With DFT-PBE, we obtain for the point defect In_Sn in Y2Al3SnSi (Cm) (1 of 4 replaced) a density of states within about 0.4 eV of the Fermi energy of 0.321 states/eV per atom.
Calculations on PdIr3Co6 (Pm) with RPBE yield a density of states within about 0.4 eV of the Fermi energy of 1.210 states/eV per atom, a spin polarization ratio near the Fermi energy of -33.75 % and a highest spin moment of any atom of 1.833 Bohr magnetons.
With DFT-r2SCAN, we obtain for a neutral Ta vacancy in TaVN (P4/nmm) (24-atom cell) a density of states within about 0.4 eV of the Fermi energy of 0.496 states/eV per atom.
Calculations on α-SnO (P4/nmm) (under -0.75% of biaxial strain in the (001) plane) with PBEsol+D3(BJ) yield a density of states within about 0.4 eV of the Fermi energy of 0.054 states/eV per atom.
With DFT-r2SCAN, we obtain for Ga substituting for Si (12-fold site) in C49 TiSi2 (Cmcm) (25% Ga) a density of states within about 0.4 eV of the Fermi energy of 0.311 states/eV per atom.
Calculations on EuB6 (Pm-3m) with r2SCAN+D4 (remark: doubtful) yield a density of states within about 0.4 eV of the Fermi energy of 0.283 states/eV per atom and a spin polarization ratio near the Fermi energy of 83.05 %.
With DFT-r2SCAN, we obtain for the neutral point defect V_Sr in SrAuSi3 (I4mm) (25-atom host supercell) a density of states within about 0.4 eV of the Fermi energy of 0.309 states/eV per atom.
Calculations on ZrCoH3 (Cmcm) with DFT-PBE yield a density of states within about 0.4 eV of the Fermi energy of 0.453 states/eV per atom.
With DFT-r2SCAN, we obtain for the point defect Au_Pt in PtCuAl2 (P4mm) (1 of 8 replaced) a density of states within about 0.4 eV of the Fermi energy of 0.301 states/eV per atom.
Calculations on the neutral point defect W_Ti in WTiC2 (R-3m) (28-atom host supercell) with LAK yield a density of states within about 0.4 eV of the Fermi energy of 0.323 states/eV per atom.
With AM05, we obtain for ZrAl3 (C2/m) a density of states within about 0.4 eV of the Fermi energy of 0.265 states/eV per atom.
With DFT-r2SCAN, we obtain for a neutral Nb vacancy in VNbO4 (P21/c) (36-atom cell) a density of states within about 0.4 eV of the Fermi energy of 0.236 states/eV per atom, a spin polarization ratio near the Fermi energy of 98.51 %, a total spin magnetic moment of the cell of 7 Bohr magnetons and a highest spin moment of any atom of 1.260 Bohr magnetons.
Calculations on the neutral point defect N_i in Pt (Fm-3m) (27-atom host supercell) with DFT-r2SCAN yield a density of states within about 0.4 eV of the Fermi energy of 1.274 states/eV per atom.
Calculations on the neutral point defect V_Ru (site 2 of 2) in TiRu2NbO8 (Cmm2) (24-atom host supercell) with DFT-PBEsol yield a density of states within about 0.4 eV of the Fermi energy of 0.496 states/eV per atom.
Calculations on the point defect Si_Ge in MgY2Ge2 (P4/mbm) (25% Si substitution) with DFT-PBE yield a density of states within about 0.4 eV of the Fermi energy of 0.321 states/eV per atom.
With DFT-PBE, we obtain for WTiSi2 (Imm2) a density of states within about 0.4 eV of the Fermi energy of 0.439 states/eV per atom.